Computed values

crystal & symmetry & case & method & remark & result \\
\hline
C$_2$H$_8$FN$_4$O$_4$P & Cc & P = 1.5 GPa & PET-MAD-S 1.6+D3(BJ) (machine-learned potential) & without LO-TO splitting & ω$_{max}$(Γ) 3617 cm-1 \\
Sr$_6$AlInO$_2$ & Fm-3m & +1.5% (001) biaxial strain & r²SCAN & - & volumetric mass density 4.109 g/cm³; mean nearest-neighbor separation 2.805 angstrom; distance from oxygen to the closest atom in its first coordination shell 2.547 angstrom; longest O bond length in the first coordination shell 2.634 angstrom; out-of-plane strain normal to (001) -1.822 % \\
Pb$_3$ZnS$_4$ & Pmm2 & - & PET-OMat-S (machine-learned potential) & - & enthalpy of formation -0.51 eV atom⁻¹ \\
VBAsO & P4/nmm & - & SCAN+rVV10 & - & enthalpy of formation -0.58 eV atom⁻¹ \\
Ba$_2$CuAuAs$_2$ & C2/m & - & r²SCAN & - & computed VBM–CBM gap 0.00 eV \\
FeSn4 & P4/mcc & - & GGA-PBEsol & - & lowest optical phonon frequency at Γ (imaginary shown as negative) 42.17 cm-1 \\
TiNb$_2$In & P4$_2$/mmc & - & PET-OMat-S (machine-learned potential) & - & C$_{11}$ 166.0 GPa; C$_{12}$ 109.1 GPa; C$_{13}$ 99.85 GPa; C$_{33}$ 186.4 GPa; C$_{44}$ 13.55 GPa \\
TiCrP & P-62m & +2.4% (0001) biaxial strain & HSEsol & - & computed VBM–CBM gap 0.00 eV \\